Simulation summary

r2SCAN+rVV10 gives ScSbTe3(22-1) (C2/c) a γ_surf of 0.36 J/m².

r2SCAN meta-GGA predicts that ScOs3C (Pm-3m) has an enthalpy of formation of -0.05 eV per atom.

HSE06 hybrid DFT predicts that La2ZrS5 (Pnma) has a calculated VBM–CBM gap of 1.86 eV.

strained cells' levels (r2SCAN, without spin-orbit coupling) gives PbSnGe2Te4 (R3m) (temperature: 600, bands: hse06, carriers: holes, doping: 19) a hole deformation potential of 3.4 eV.

r2SCAN, harmonic predicts that LiLaYAuO6 (P21) (element: Au) has a one-dimensional root-mean-square displacement of gold at 298 K from r2SCAN of 0.059 Å.

HSE06 with spin-orbit coupling where it matters, at 300 K predicts that Ba2Ge2Te5 (Pna21) has a conduction-band DOS effective mass from HSE06 of 0.70 m0.

r2SCAN meta-GGA gives Fe4CoCu (P3m1) a net spin moment of 2.11 μB per atom.

r2SCAN meta-GGA gives Na3MgHgSbO6 (C2) a net spin moment of 0.00 μB per atom.

r2SCAN meta-GGA gives SrNi2Ge (P63/mmc) a crystallographic density Dx of 6.06 g/cm^3, a decomposition energy ΔEd (compound minus competing phases) of 2 meV atom⁻¹, a crystal binding energy relative to isolated atoms of 4.16 eV per atom and a DOS at EF of 0.55 per eV per atom.

r2SCAN meta-GGA gives the (101) surface of Nb2Ni (P42/mnm) a γ_surf of 2.49 J/m².

r2SCAN+rVV10 gives BiSb (Pmma) a decomposition energy ΔEd (compound minus competing phases) of 28 meV atom⁻¹.

r2SCAN0 predicts that Ba2Si5O12 (P213) (remark: without LO-TO splitting) has an ω_max(Γ) of 1166 cm-1.